Computed values

| formula | symmetry | functional | elastic constant C$_{11}$ [GPa] | elastic constant C$_{12}$ [GPa] | elastic constant C$_{13}$ [GPa] | elastic constant C$_{22}$ [GPa] | elastic constant C$_{23}$ [GPa] | elastic constant C$_{33}$ [GPa] |
|---|---|---|---|---|---|---|---|---|
| Ba$_2$In$_2$Ge | No. 12 | r²SCAN | 52.7 | 20.9 | 21.6 | 60.6 | 18.8 | 54.5 |